formula  symmetry  functional  resistivity times mean free path along worst axis [×10⁻¹⁶ Ω m²]
Al2Pd4YCa  P-6m2, No. 187  r2SCAN meta-GGA  18.3